Calculated properties

formula; functional; remark; result
Pd (111) coating on SrF2 (110); r2SCAN+rVV10; this method failed a lab check: a work of adhesion's change between two substrates; "work of separation 0.57 J m-2; work of adhesion W_ad (at most 2γ_metal) 0.57 J m-2; angle of contact 134 degrees"
R-3m Th3N4 (0001) grown on P4/nmm ThOS (001); r2SCAN+rVV10; -; "work of separation 0.59 J m-2; shortest nearest-neighbor distance across the interface 2.41 Å; interface dipole Δ -0.65 eV"
P6_3/mmc Zr2InN (0001) grown on Imma MgB7 (001); r2SCAN+rVV10; this method failed a lab check: work of separation; work of separation 3.52 J m-2
P4/nmm BaHfN2 (001) grown on Pa-3 RuSe2 (100); r2SCAN+rVV10; -; "work of separation 0.64 J m-2; shortest nearest-neighbor distance across the interface 3.28 Å; interface dipole Δ -2.08 eV"
In (101) coating on corundum-type Ga2O3 (11−20); r2SCAN+rVV10; this method failed a lab check: a work of adhesion's change between two substrates; "work of separation 0.62 J m-2; work of adhesion W_ad (at most 2γ_metal) 0.62 J m-2; angle of contact 79 degrees"
P4_132 Ta3Al2C (100) grown on Fm-3m TiC (100); r2SCAN+rVV10; -; "work of separation 3.77 J m-2; shortest nearest-neighbor distance across the interface 1.42 Å; contact potential -0.28 eV"
P6_3/mmc Sm (0001) grown on R3c LiTaO3 (11-20); r2SCAN+rVV10; this method failed a lab check: work of separation; work of separation 2.21 J m-2
R-3m KPrO2(0001) on P42/nmc HfO2(101); r2SCAN+rVV10; -; "work of separation 0.27 J m-2; shortest nearest-neighbor distance across the interface 3.13 Å; interface dipole Δ -0.62 eV"
Pt(111) on CdF2(110) (fluorite structure); r2SCAN+rVV10; this method failed a lab check: a work of adhesion's change between two substrates; "work of separation 0.98 J m-2; work of adhesion W_ad (at most 2γ_metal) 0.98 J m-2; angle of contact 122 degrees"
P4_12_12 SiO2 (001) grown on Pm-3m RbHgF3 (100); r2SCAN+rVV10; -; "work of separation 0.79 J m-2; shortest nearest-neighbor distance across the interface 1.60 Å; interface dipole Δ 0.66 eV"
P4/mmm TiAl (110) grown on Fm-3m Co2MnSi (110); r2SCAN+rVV10; -; "work of separation 3.70 J m-2; shortest nearest-neighbor distance across the interface 2.44 Å; contact potential -0.61 eV"
Pm-3m LaPd3 (110) grown on Pbcn V2C (110); r2SCAN+rVV10; -; "work of separation 4.39 J m-2; shortest nearest-neighbor distance across the interface 2.46 Å; contact potential 0.41 eV"